Formula; Symmetry; Case; Functional; net spin moment [μB/atom]
trigonal Mn3Fe2Pd; No. 156; at the lattice parameters of Mn3Fe2Ni; DFT-PBEsol; 0.25